First-principles data

Q: What does r²SCAN give for tetragonal TaMo$_4$ (space group I4/mmm)?
A: The plasma energy is 6.34 eV, the square root of the mean-square Fermi velocity is 8.12 ×10⁵ m/s, the resistivity–mean free path product (ρλ) is 10.5 ×10⁻¹⁶ Ω m², the smallest intraband plasma frequency is 6.02 eV, the maximum plasma energy ħω_p is 6.50 eV and the ρλ product along the best axis is 10.3 ×10⁻¹⁶ Ω m².

Q: What does r²SCAN give for hexagonal Mg$_2$NiGe (space group P6$_3$/mmc)?
A: The plasma energy is 4.71 eV, the square root of the mean-square Fermi velocity is 6.08 ×10⁵ m/s, the resistivity–mean free path product (ρλ) is 15.4 ×10⁻¹⁶ Ω m², the smallest intraband plasma frequency is 3.22 eV, the maximum plasma energy ħω_p is 5.30 eV and the ρλ product along the best axis is 13.3 ×10⁻¹⁶ Ω m².

Task: estimate the r2SCAN+rVV10 result for Hf2TiTe4 (space group C2/m).
Answer: plasma energy 2.05 eV, square root of the mean-square Fermi velocity 2.68 ×10⁵ m/s, resistivity–mean free path product (ρλ) 35.1 ×10⁻¹⁶ Ω m², smallest intraband plasma frequency 1.45 eV, maximum plasma energy ħω_p 2.31 eV and ρλ product along the best axis 26.5 ×10⁻¹⁶ Ω m²

Q: What does r²SCAN give for Cu4HoIn (space group F-43m)?
A: The plasma energy is 1.35 eV, the square root of the mean-square Fermi velocity is 4.38 ×10⁵ m/s and the resistivity–mean free path product (ρλ) is 142 ×10⁻¹⁶ Ω m².

Task: estimate the r²SCAN result for rhombohedral Ce$_3$Pm$_4$YN$_8$ (space group R$\bar{3}$m).
Answer: plasma energy 2.31 eV, square root of the mean-square Fermi velocity 3.12 ×10⁵ m/s, resistivity–mean free path product (ρλ) 34.2 ×10⁻¹⁶ Ω m², smallest intraband plasma frequency 2.08 eV, maximum plasma energy ħω_p 2.42 eV and ρλ product along the best axis 31.7 ×10⁻¹⁶ Ω m²

Task: estimate the r²SCAN result for rhombohedral Ca$_4$Zn$_3$Sn (space group R$\bar{3}$m).
Answer: plasma energy 4.89 eV, square root of the mean-square Fermi velocity 6.25 ×10⁵ m/s, resistivity–mean free path product (ρλ) 13.5 ×10⁻¹⁶ Ω m², smallest intraband plasma frequency 4.87 eV, maximum plasma energy ħω_p 4.90 eV and ρλ product along the best axis 13.4 ×10⁻¹⁶ Ω m²

Q: What does r²SCAN give for tetragonal SrRuSn$_4$ (space group I4/mcm)?
A: The plasma energy is 2.17 eV, the square root of the mean-square Fermi velocity is 3.87 ×10⁵ m/s, the resistivity–mean free path product (ρλ) is 45.1 ×10⁻¹⁶ Ω m², the smallest intraband plasma frequency is 1.73 eV, the maximum plasma energy ħω_p is 2.85 eV and the ρλ product along the best axis is 26.3 ×10⁻¹⁶ Ω m².

Task: estimate the r²SCAN result for Bi2IrTi4 (space group I4/mcm).
Answer: plasma energy 1.57 eV, square root of the mean-square Fermi velocity 2.30 ×10⁵ m/s, resistivity–mean free path product (ρλ) 48.3 ×10⁻¹⁶ Ω m², smallest intraband plasma frequency 0.98 eV, maximum plasma energy ħω_p 2.33 eV and ρλ product along the best axis 21.3 ×10⁻¹⁶ Ω m²